Calculated properties

According to B2GP-PLYP-D3(BJ)//ωB97X-D3(BJ), the gas-phase dissociative ionization e⁻ + Co(SiCl3)(CO)4 → Co(CO)4 + SiCl3⁺ + 2 e⁻ (remark: not checked against measurements; the double hybrid and the other functionals disagree; spin-contaminated) has a thermochemical onset at 0 K of 12.21 eV.

At the ωB97M-V//ωB97X-D3(BJ) level, the electron-attachment-induced fragmentation of vapor-phase RhCl3 into RhCl2⁻ and neutral Cl (remark: not checked against measurements; a ground state's spin is unsure) shows a thermochemical onset at 0 K of -1.44 eV.

According to B2GP-PLYP-D3(BJ)//ωB97X-D3(BJ), the gas-phase ion-pair formation e⁻ + Et2O → CH3CH2OCH2CH2⁺ (rearranged) + H⁻ + e⁻ (parent molecule: diethyl ether) (remark: not checked against measurements) has a thermochemical onset at 0 K of 9.50 eV.

According to CCSD(T)//ωB97X-D3(BJ), the gas-phase ion-pair formation e⁻ + ZnMe(iPr) → Zn(iPr)⁺ + CH3⁻ + e⁻ (remark: not checked against measurements) has a thermochemical onset at 0 K of 9.79 eV.

At the ωB97M-V//ωB97X-D3(BJ) level, the gas-phase ion-pair formation e⁻ + Zn(OH)(hfac) → Zn(OH)⁺ + hfac⁻ + e⁻ (hfac: hexafluoroacetylacetonato) (remark: not checked against measurements) shows a thermochemical onset at 0 K of 8.90 eV.

At the CCSD(T)//ωB97X-D3(BJ) level, gas-phase negative ion formation via e⁻ + IrOBr$_{3}$ → IrOBr$_{2}$ + Br⁻ (remark: not checked against measurements; some of this molecule's thresholds have a large triples correction) shows a thermochemical onset at 0 K of -1.50 eV.

At the B2GP-PLYP-D3(BJ)//ωB97X-D3(BJ) level, the gas-phase ion-pair formation e⁻ + HfCl(NMe2)3 → HfCl(NMe2)2⁺ + NMe2⁻ + e⁻ (remark: not checked against measurements) shows a thermochemical onset at 0 K of 9.75 eV.

According to r²SCAN-D4//ωB97X-D3(BJ), the gas-phase dissociative electron attachment e⁻ + GeMeCl → GeCl⁻ + CH3 (remark: not checked against measurements) has a thermochemical onset at 0 K of 1.12 eV.

According to CCSD(T)//ωB97X-D3(BJ), the gas-phase dissociative electron attachment e⁻ + SiF2(OMe) → SiF2 + OCH3⁻ (remark: not checked against measurements) has a thermochemical onset at 0 K of 1.34 eV.

At the PBE0-D3(BJ)//ωB97X-D3(BJ) level, the gas-phase reaction e + Si$_{2}$HCl$_{5}$ → SiCl$_{3}$SiHCl⁺ + Cl + 2e with rearrangement of the fragment ion (parent molecule: pentachlorodisilane) (remark: not checked against measurements) shows a thermochemical onset at 0 K of 12.06 eV.

According to r²SCAN-D4//ωB97X-D3(BJ), dissociative electron capture by gaseous CF$_{3}$CH$_{2}$I to form atomic fluorine and CH$_{2}$ICF$_{2}$⁻ (a loose cluster of fragments) (parent molecule: 1,1,1-trifluoro-2-iodoethane) (remark: not checked against measurements) has a thermochemical onset at 0 K of 1.72 eV.

At the r²SCAN-D4//ωB97X-D3(BJ) level, the gas-phase dissociative ionization e⁻ + MgH(iPr) → Mg(iPr)⁺ + H + 2 e⁻ (remark: not checked against measurements) shows a thermochemical onset at 0 K of 9.13 eV.